Compound	Symmetry	Functional	Result
Ta2NbCr	P4/mmm	r2SCAN	nearest neighbours (Ta–Cr) 2.70 Å; nearest neighbours (Ta–Nb) 2.85 Å
Fe5IrAl6	Cmmm	r2SCAN	nearest neighbours (Fe–Al) 2.54 Å; nearest neighbours (Ir–Al) 2.56 Å
Y₃AsSe₆	Cmc2₁	r²SCAN+rVV10	nearest neighbours (As–Se) 2.45 Å; nearest neighbours (Y–Se) 2.82 Å
La₂PtAl₃ intermetallic	R3̄m	r2SCAN	nearest neighbours (Pt–Al) 2.81 Å; nearest neighbours (La–Al) 3.29 Å
GaSnPo	R3̄m	r²SCAN+rVV10	nearest neighbours (Ga–Sn) 2.61 Å; nearest neighbours (Ga–Po) 2.82 Å
La₇Rh₂Te₂ (lanthanum rhodium telluride)	Cm	r2SCAN	nearest neighbours (La–Rh) 2.84 Å; nearest neighbours (La–Te) 3.31 Å
Na₂Ni₃O₇ (sodium nickel oxide)	P1̄	r²SCAN+U	nearest neighbours (Ni–O) 1.81 Å; nearest neighbours (Na–O) 2.24 Å
HfTaNb intermetallic	I4mm	r2SCAN	nearest neighbours (Ta–Nb) 2.77 Å; nearest neighbours (Hf–Nb) 3.01 Å